Computed values

When a hydrogen atom occupying a nitrogen lattice site (H(N)) in beta-silicon nitride (site: N 2c (3-fold axis), charge state: +2, 1E20 defects/cc, w/o free-carrier scattering, directional avg.) is calculated with r2SCAN + T-matrix and Boltzmann transport (remark: this method missed its lab check on dopants that give free carriers; the defect's scattering is probably a little low; this method makes the pure crystal's conductivity far too high; a defect's relative effect may be much too large; rough, as a distortion around the defect is nearly unstable), the loss of lattice thermal conductivity (LTC) at 300 K is 51 %.

When the gas-phase oxidative addition Ru(C2H5)Cp(CO) + CH3OH → RuH(C2H5)(CH3O)Cp(CO) is calculated with transition-state theory with Eckart tunneling on ωB97M-V//ωB97X-D3(BJ) (remark: this method missed its lab check on rates; may be far slower at low pressure), the log10 rate constant (cm3 molecule-1 s-1, 100 °C, high-P limit) is -28.4, the log10 rate constant (cm3 molecule-1 s-1, 200 °C, high-P limit) is -25.5, the log10 rate constant (cm3 molecule-1 s-1, 300 °C, high-P limit) is -23.6 and the log10 rate constant (cm3 molecule-1 s-1, 400 °C, high-P limit) is -22.2.

When the reaction of the H2PO4⁻ anion with Si(OSiH3)3–OH (model compound for SiO2) that cleaves the Si–O linkage in water (extra explicit waters: 3, etchant: 1 M, mechanism: associative) is calculated with PBE0-D3(BJ)/SMD//B3LYP-D4 (remark: this method missed its lab check), the Gibbs free energy barrier at 25 °C (largest rise from the reactants or any preceding minimum) is 51.4 kJ/mol and the log10 of the per-bond transition state theory rate in s⁻¹ at 25 °C in 1 M etchant is 3.8.

We ran HSE06 ΔSCF on r2SCAN+rVV10 geometries on a Hf atom (in Cl3Hf; bonded to 3 Cl, and to 3 O of the surface) of the adsorbed product of the step O-H* + HfCl4 → O-HfCl3* + HCl on 4H-SiC(0001) with each outermost Si capped by one OH (surface coverage 1.02 nm⁻²) (remark: its lab check passed, but had no case like this; an idealized termination; its calibration, in a metal, may not carry over; the product may have lower forms; less sure for a transition metal in a compound) and found that its Hf 4f7/2 binding energy (referenced to the vacuum level of the adsorbate-free surface, calibrated to one measured line) is 21.80 eV.

We ran optB88-vdW//r2SCAN+rVV10 on the reaction Hf(NMe2)4 → Hf(NMe2)3* + NMe2* (with further changes of bonds; Hf(NMe2)4 = tetrakis(dimethylamido)hafnium) on wurtzite ZnO(0001) surface hydroxylated with 5.6 OH/nm² at bridging sites (supercell area of 1.08 nm²) (remark: r2SCAN+rVV10 missed its lab check on barriers; crowded by its periodic images; the polar slab has an unscreened field; the saddle may be that of another motion) and found that its energy of the transition state with respect to the separated reactants is -2.89 eV.

When the reaction Ru(acac)3(g) + 9 H2O(g) → Ru(s) + 15 CO(g) + 39/2 H2(g) (acac: acetylacetonate) is calculated with optB88-vdW//rev-vdW-DF2 (remark: this method missed its lab check, putting depositions too far uphill), the electronic reaction energy ΔEr is 23.06 eV, the ΔG_rxn (200 °C, each gas at 1 bar) is 2.51 eV, the ΔG_rxn (300 °C, each gas at 1 bar) is -0.82 eV and the ΔG_rxn (400 °C, each gas at 1 bar) is -4.17 eV.

When a Zn atom (neighbours O at 1.84, 1.93 and 1.95 Å; nearest metal In at 3.05 Å; 2.24 Å from the defect) at an O vacancy (charge +2; the missing O was bonded to 2 In, 1 Ga and 1 Zn; nearest metals Zn at 2.2 Å, In at 2.5 Å, In at 2.6 Å, Ga at 3.0 Å and Ga at 3.3 Å) in underdense amorphous InGaZnO4 of density 5.53 g/cm³ is calculated with HSE06 ΔSCF on r2SCAN geometries (remark: not checked against measurements; a learned potential made the glass; includes a lasting rearrangement of the glass; without the cell's charged background, about 0.2 eV higher per unit of positive charge), the core-electron binding energy shift ΔCEBE of Zn 2p from the Zn mean in the defect-free film is 1.06 eV.

We ran ωB97M-V//ωB97X-D3(BJ) on the gas-phase dissociation IrH(PF3)4 → Ir(PF3)4 + H (remark: not checked against measurements) and found that its bond dissociation energy at 0 K is 3.64 eV.